Computed values

r2SCAN with spin–orbit coupling run on C14H14Cl2N4Pb (space group P2/c) finished: valence-band spin-splitting energy = 0.00 meV, valence-band spin-splitting coefficient α = 0.00 eV Å, CB spin splitting = 0.00 meV, conduction-band spin-splitting coefficient α = 0.00 eV Å
r2SCAN with spin–orbit coupling run on Zn₂TeO₅ (space group C2/c, No. 15) finished: valence-band spin-splitting energy = 0.00 meV, valence-band spin-splitting coefficient α = 0.00 eV Å, CB spin splitting = 0.00 meV, conduction-band spin-splitting coefficient α = 0.00 eV Å
r2SCAN with spin–orbit coupling run on Ag₃VO₄ (silver orthovanadate) (space group Pmn2₁, No. 31) finished: valence-band spin-splitting energy = 12 meV, CB spin splitting = 0.00 meV, conduction-band spin-splitting coefficient α = 0.05 eV Å
r2SCAN with spin–orbit coupling run on Cs2Be3Se4 (space group Ibam) finished: valence-band spin-splitting energy = 0.00 meV, valence-band spin-splitting coefficient α = 0.00 eV Å, CB spin splitting = 0.00 meV, conduction-band spin-splitting coefficient α = 0.00 eV Å
r2SCAN with spin–orbit coupling run on MgMoN2 (space group P63/mmc) finished: valence-band spin-splitting energy = 0.00 meV, valence-band spin-splitting coefficient α = 0.00 eV Å, CB spin splitting = 0.00 meV, conduction-band spin-splitting coefficient α = 0.00 eV Å
r2SCAN with spin–orbit coupling run on CsRb2GeF7 (space group P4/mbm) finished: valence-band spin-splitting energy = 0.00 meV, valence-band spin-splitting coefficient α = 0.00 eV Å, CB spin splitting = 0.00 meV, conduction-band spin-splitting coefficient α = 0.00 eV Å
r2SCAN with spin–orbit coupling run on CaPtH₃ (space group C2/c, No. 15) finished: valence-band spin-splitting energy = 0.00 meV, valence-band spin-splitting coefficient α = 0.00 eV Å, CB spin splitting = 0.00 meV, conduction-band spin-splitting coefficient α = 0.00 eV Å
r2SCAN with spin–orbit coupling run on double perovskite barium indium tantalate finished: valence-band spin-splitting energy = 0.00 meV, valence-band spin-splitting coefficient α = 0.00 eV Å, CB spin splitting = 0.00 meV, conduction-band spin-splitting coefficient α = 0.00 eV Å
r2SCAN with spin–orbit coupling run on Ta₂RuPtSn₂ (space group I4̄2d, No. 122) finished: valence-band spin-splitting energy = 51 meV, valence-band spin-splitting coefficient α = 0.27 eV Å, CB spin splitting = 0.00 meV
r2SCAN with spin–orbit coupling run on Na₂PtS₂ (space group Cmc2₁, No. 36) finished: valence-band spin-splitting energy = 15 meV, valence-band spin-splitting coefficient α = 0.12 eV Å, CB spin splitting = 8 meV
r2SCAN with spin–orbit coupling run on C₁₄H₁₄BrNO₄ (space group P2₁, No. 4) finished: valence-band spin-splitting energy = 1 meV, CB spin splitting = 0.00 meV
r2SCAN with spin–orbit coupling run on ICl3 (space group P-1) finished: valence-band spin-splitting energy = 0.00 meV, valence-band spin-splitting coefficient α = 0.00 eV Å, CB spin splitting = 0.00 meV, conduction-band spin-splitting coefficient α = 0.00 eV Å